Calculated properties

Q: What does r2SCAN with HSE06 band edges give for N incorporated on the O sublattice (NO) in BiO₄Sc in Cmmm (4j site at (0, 0.2, 0.5))?
A: The transition level above valence band (+1/0) is 0.07 eV and the transition level below conduction band (+1/0) is 1.67 eV.